First-principles data

According to SCAN, titanium aluminide [R-3m, rhombohedral] (remark: doubtful: it includes the strain energy of another functional's geometry) has a relative total energy (P-6m2 phase taken as zero) of 73.05 meV/atom.
According to PET-OMAD-S (machine-learned potential), TiTa [Pm-3m, cubic] has a relative total energy (P-6m2 phase taken as zero) of -22.22 meV/atom.
According to LDA, gallium(II) sulfide [P6_3/mmc, hexagonal] (started as wurtzite) (remark: doubtful: it includes the strain energy of another functional's geometry) has a relative total energy (P-6m2 phase taken as zero) of 291.0 meV/atom.
According to PET-MAD-S 1.6 (machine-learned potential), 6H-SiC [P63mc] (started as P63mc (form 2)) (remark: doubtful: it includes the strain energy of another functional's geometry) has a relative total energy (P-6m2 phase taken as zero) of -518.7 meV/atom.
At the WC level, YAgO2 [P-6m2, hexagonal] (started as P3m1) shows a relative total energy (P-6m2 phase taken as zero) of 0.17 meV/atom.
According to PET-MAD-S 1.6 (machine-learned potential), 3C-aluminum nitride (remark: doubtful: it includes the strain energy of another functional's geometry) has a relative total energy (P-6m2 phase taken as zero) of -488.6 meV/atom.
At the LDA level, hafnium monosulfide [P6_3mc, hexagonal] shows a relative total energy (P-6m2 phase taken as zero) of 626.1 meV/atom.
At the PBE level, tin antimonide [P6_3/mmc, hexagonal] (remark: doubtful) shows a relative total energy (P-6m2 phase taken as zero) of -102.0 meV/atom.
At the r2SCAN level, CoPd [Pm-3m, cubic] (remark: doubtful: it includes the strain energy of another functional's geometry) shows a relative total energy (P-6m2 phase taken as zero) of -9.61 meV/atom.
According to LDA, w-boron nitride [P6_3mc, hexagonal] (remark: doubtful: it includes the strain energy of another functional's geometry) has a relative total energy (P-6m2 phase taken as zero) of -45.85 meV/atom.
According to LDA, TiCo [Pm-3m] (remark: not the ground state; doubtful: it includes the strain energy of another functional's geometry) has a relative total energy (P-6m2 phase taken as zero) of -363.4 meV/atom.
At the LDA level, CdZnS2 [R3m, rhombohedral] shows a relative total energy (P-6m2 phase taken as zero) of -185.7 meV/atom.
According to PBEsol, wurtzite SiGe [P6_3mc, hexagonal] has a relative total energy (P-6m2 phase taken as zero) of 4.86 meV/atom.
According to PET-OMAD-S (machine-learned potential), YNb [Pm-3m, cubic] has a relative total energy (P-6m2 phase taken as zero) of 73.60 meV/atom.
According to rev-vdW-DF2, GaTe [P63/mmc] has a relative total energy (P-6m2 phase taken as zero) of 186.8 meV/atom.
At the r2SCAN level, rock-salt indium monoselenide (remark: doubtful: it includes the strain energy of another functional's geometry) shows a relative total energy (P-6m2 phase taken as zero) of 126.6 meV/atom.
At the PBE level, beryllium silicon nitride [P3m1, trigonal] shows a relative total energy (P-6m2 phase taken as zero) of -920.0 meV/atom.
According to MACE-MPA-0 (machine-learned potential), TiNbN2 [I4_1/amd, tetragonal] has a relative total energy (P-6m2 phase taken as zero) of -90.14 meV/atom.
At the PBEsol level, MgZnO2 [P3m1, trigonal] shows a relative total energy (P-6m2 phase taken as zero) of -4.23 meV/atom.
According to PBEsol, InAlN2 [P-4m2, tetragonal] (remark: doubtful: it includes the strain energy of another functional's geometry) has a relative total energy (P-6m2 phase taken as zero) of -292.4 meV/atom.
According to PBEsol, SrCaO2 [P4/mmm, tetragonal] has a relative total energy (P-6m2 phase taken as zero) of -78.07 meV/atom.